Calculated properties

* Fe3Cu intermetallic in Pm-3m, cubic: EAM (force field) shear modulus (Hill average) 32.90 GPa, Young's modulus (Hill average) 89.87 GPa, highest zone-centre vibration of the computed cell 264.9 cm⁻¹, energy of mixing from Cu and Fe in the Fm-3m structure 6.669 meV/atom, Poisson's ratio (Hill average) 0.366, longitudinal speed of sound in a polycrystal 4.409 km/s
* ZrTaN2 (zirconium tantalum nitride) in P-6m2, hexagonal: PET-OMAD-S (machine-learned potential) shear modulus (Hill average) 151.9 GPa, Young's modulus (Hill average) 383.4 GPa, elastic constant C11 490.9 GPa, elastic constant C12 163.6 GPa, elastic constant C13 160.5 GPa, elastic constant C33 466.6 GPa
* ZnCd3O4 (zinc cadmium oxide) in P-43m, cubic: vdW-DF shear modulus (Hill average) 21.78 GPa, Young's modulus (Hill average) 60.77 GPa, energy of mixing from ZnO and CdO in the F-43m structure 16.70 meV/atom, Poisson's ratio (Hill average) 0.395, longitudinal speed of sound in a polycrystal 4.608 km/s, transverse speed of sound in a polycrystal 1.920 km/s
* ScAlO3 (scandium aluminum oxide) in C2/m, monoclinic: SevenNet-l3i5 (machine-learned potential) shear modulus (Hill average) 74.77 GPa, Young's modulus (Hill average) 193.0 GPa; vs expt.: ScAlO3 (perovskite, Pnma): shear modulus 140 GPa (isotropic aggregate value)
* Ta4Co8Al3Ag intermetallic in I4/mmm, tetragonal: PET-OMat-S (machine-learned potential) shear modulus (Hill average) 61.52 GPa, Young's modulus (Hill average) 166.0 GPa, highest zone-centre vibration of the computed cell 360.5 cm⁻¹, energy of mixing from TaCo2Ag and TaCo2Al in the P4/mmm structure -5.388 meV/atom
* MgBe3O4 (magnesium beryllium oxide) in Cm, monoclinic: PBE shear modulus (Hill average) 83.54 GPa, Young's modulus (Hill average) 215.4 GPa, highest zone-centre vibration of the computed cell 855.8 cm⁻¹, energy of mixing from BeO and MgO in the P63mc structure 134.8 meV/atom, Poisson's ratio (Hill average) 0.289, longitudinal speed of sound in a polycrystal 9.872 km/s
* ScLiNCl in R3m, rhombohedral: PET-MAD-S 1.6 (machine-learned potential) shear modulus (Hill average) 45.06 GPa, Young's modulus (Hill average) 112.6 GPa, Poisson's ratio (Hill average) 0.249, longitudinal speed of sound in a polycrystal 6.711 km/s, transverse speed of sound in a polycrystal 3.880 km/s, elastic Debye temperature 531.4 K
* InYGeSiO7 in P1, triclinic: SevenNet-0 (machine-learned potential) shear modulus (Hill average) 47.41 GPa, Young's modulus (Hill average) 126.4 GPa, highest zone-centre vibration of the computed cell 957.1 cm⁻¹, energy of mixing from Y2GeSiO7 and In2GeSiO7 in the Cm structure 0.005 meV/atom
* MgCdZn2O4 in Pm: SevenNet-l3i5 (machine-learned potential) shear modulus (Hill average) 34.04 GPa, Young's modulus (Hill average) 92.86 GPa, Poisson's ratio (Hill average) 0.364, longitudinal speed of sound in a polycrystal 5.571 km/s, transverse speed of sound in a polycrystal 2.577 km/s, elastic Debye temperature 363.6 K
* BiSbI6 in R3, rhombohedral: PET-OMat-S+D3(BJ) (machine-learned potential) shear modulus (Hill average) 7.11 GPa, Young's modulus (Hill average) 17.63 GPa, elastic constant C11 25.51 GPa, elastic constant C12 6.25 GPa, elastic constant C13 5.38 GPa, elastic constant C33 17.84 GPa
* Ga3InAsPSb2 in Cm, monoclinic: PBEsol (remark: doubtful) shear modulus (Hill average) 32.61 GPa, Young's modulus (Hill average) 82.38 GPa, Poisson's ratio (Hill average) 0.263, Vickers hardness (empirical estimate) 4.923 GPa, longitudinal speed of sound in a polycrystal 4.359 km/s, transverse speed of sound in a polycrystal 2.470 km/s
* Ti8C3N in C222: GFN1-xTB (tight binding) shear modulus (Hill average) 72.93 GPa, Young's modulus (Hill average) 195.8 GPa, highest zone-centre vibration of the computed cell 512.4 cm⁻¹, energy of mixing from Ti2N and Ti2C in the I41/amd structure -9.037 meV/atom